| formula | space group | functional | volume [Å³/atom] |
|---|---|---|---|
| SnMgTl2S4 | No. 121 | r2SCAN meta-GGA | 25.7 |
| IrRh2Te6 | No. 12 | optB86b-vdW | 24.0 |
| Co8Si | No. 139 | r2SCAN meta-GGA | 10.8 |
| TlZr3N | No. 221 | r2SCAN meta-GGA | 18.4 |